Calculated properties

InSiTe₃ (P3̄1m, No. 162) by r2SCAN, of the electrons alone, at long wavelengths -> linear birefringence 0.605, RI 3.320